DFT results

We ran HSE06 on Ba4SeS5 (Cm, monoclinic) (remark: doubtful: it includes the strain energy of another functional's geometry) and found that its energy of mixing from Ba2Se3 and Ba2S3 in the Cmc21 structure is 5.871 meV/atom.

When Ba2SeS2 (Cmc2_1, orthorhombic) is calculated with MS1, the energy of mixing from Ba2Se3 and Ba2S3 in the Cmc21 structure is 2.626 meV/atom.